Simulation summary

The etch step Cl2(g) → Cl (on its neighbour Si) + Cl (on the site's own Si), with the surface's Si-Si (the named bond) parted (the first reaction of Cl2 near the Si-Si dimer bond of (*Si)2(*SiH)SiH) on Si(100)-(2×1) passivated with one H per dimer atom (two per dimer) (1.18 nm² supercell) was studied in RPBE//r2SCAN+rVV10 (remark: not checked against measurements), where its adsorption energy before reaction (negative if bound) equals 0.15 eV and its reaction energy (from the separated reactants to the product) equals -2.60 eV.
The reaction SiH3CH3(g) → SiH2CH3* + H* (dissociative adsorption; SiH2CH3 goes to the C atom and H to the Si atom) at an atom of a step's edge and a top atom bonded to it (bare C and bare Si) on 4H-polytype SiC, (0001) surface with bilayer steps, remaining dangling bonds terminated by H (2.62 nm² supercell) was studied in RPBE//r2SCAN+rVV10 (remark: not checked against measurements), where its adsorption energy before reaction (negative if bound) equals -0.05 eV and its reaction energy (from the separated reactants to the product) equals -1.65 eV.
The etch step HF(g) → F (on 1 Hf) + H (on 1 O) (HF splitting its H-F bond, starting over Hf and O) on amorphous HfO2 with 6.7 OH per nm² (1.19 nm² cell) was studied in ωB97M-V//r2SCAN+rVV10 (remark: not checked against measurements; one patch of a glass that a learned potential made), where its adsorption energy before reaction (negative if bound) equals -0.79 eV and its reaction energy (from the separated reactants to the product) equals -1.00 eV.
Within ωB97M-V//r2SCAN+rVV10, the reaction SnCl4(g) + H* → SnCl3* + HCl(g) (exchange with a surface group; the two bonds swap partners) at a surface Ge atom next to Ge on hydrogen-terminated Si(001)-2×1 surface (2.36 nm² supercell) (remark: not checked against measurements) is found to have an adsorption energy before reaction (negative if bound) of -0.47 eV.
Within r2SCAN+rVV10, the reaction O-AlMe(OiPr)* + NH2 → O-Al(OiPr)(CH2)* + NH3 (hydrogen abstraction by a radical; following O-H* + AlMe2(OiPr) → O-AlMe(OiPr)* + CH4; the grafted Al is bonded to one O and one OH of the surface) on α-cristobalite SiO2(101) with 4.9 single silanols per nm² (1.63 nm² cell) (remark: not checked against measurements; no other adsorption site was searched) is found to have an adsorption energy before reaction (negative if bound) of -0.08 eV.
Within r2SCAN+rVV10, the reaction Hf-N-H* + WF6 → Hf-N-WF5* + HF (next cycle's ligand exchange; following N-H* + HfCl4 → N-HfCl3* + HCl and then N-HfCl3* + NH3 → N-HfCl2(NH2)* + HCl and then N-HfCl2(NH2)* + NH3 → N-HfCl(NH2)2* + HCl and then N-HfCl(NH2)2* + NH3 → N-Hf(NH2)3* + HCl; the grafted Hf is bonded to one N and two NH2 of the surface) on β-Si3N4(0001) with 6.0 NH2 and 6.0 NH per nm² (1.50 nm² cell) (remark: not checked against measurements) is found to have an adsorption energy before reaction (negative if bound) of -1.86 eV.
The reaction N-H* + SiH2Cl2 → N-SiH2Cl* + HCl (first ligand exchange) on AlN(10-10), with one NH2 on each top Al and one H on each top N (0.93 nm² cell) was studied in RPBE//r2SCAN+rVV10 (remark: not checked against measurements), where its adsorption energy before reaction (negative if bound) equals 0.29 eV, its reaction energy (from the separated reactants to the separated products) equals 0.59 eV, its reaction energy (from the separated reactants to the separated products, at the best site found) equals 0.50 eV, its reaction energy (from the separated reactants to the adsorbed products, before desorption) equals 0.39 eV and its desorption energy of the gaseous product equals 0.20 eV.